Formula, System, Theory, Remark, Added area-specific resistance vs. the undoped boundary [fΩ m²], Specific resistance [fΩ m²], Electron reflection coefficient R (mean) [%], Landauer conductance per unit area [×10¹⁵ S/m²]
chlorine on the Sc sublattice at the Σ5 (310)[001] symmetric tilt grain boundary in L1₂-ordered Al3Sc, solute concentration per unit boundary area: 1.89 nm⁻², r²SCAN + Landauer transport, this method missed its lab check on pure metals' clean boundaries; may not be converged, 0.41, 2.20, 56.0, 0.2543